Q: What does HSE06 give for In_Si in β-trisilicon tetranitride [P6_3/m]?
A: The nearest-neighbor In-N distance (charge state 0) is 1.99 Å, the Δr(In) from the lattice site, q = 0 is 0.12 Å, the nearest-neighbor In-N distance (charge state -1) is 2.01 Å, the Δr(In) from the lattice site, q = -1 is 0.10 Å, the nearest-neighbor In-N distance (charge state -3) is 2.20 Å and the Δr(In) from the lattice site, q = -3 is 1.93 Å.

Q: What does DD-RSH-CAM give for In_Al in Al7BN8 [Cm] (atomically ordered alloy, substitution at the 4b Wyckoff site, 4 neighbouring N atoms, average site–N distance 1.90 Å)?
A: The nearest-neighbor In-N distance (charge state +4) is 2.03 Å, the Δr(In) from the lattice site, q = +4 is 0.08 Å, the nearest-neighbor In-N distance (charge state +3) is 2.00 Å, the Δr(In) from the lattice site, q = +3 is 0.47 Å, the nearest-neighbor In-N distance (charge state +2) is 2.00 Å and the Δr(In) from the lattice site, q = +2 is 0.27 Å.

Task: estimate the HSE06 result for In_B in hexagonal boron nitride.
Answer: nearest-neighbor In-N distance (charge state +1) 2.00 Å, Δr(In) from the lattice site, q = +1 1.25 Å, nearest-neighbor In-N distance (charge state 0) 1.97 Å, Δr(In) from the lattice site, q = 0 1.23 Å, nearest-neighbor In-N distance (charge state -2) 2.09 Å and Δr(In) from the lattice site, q = -2 1.03 Å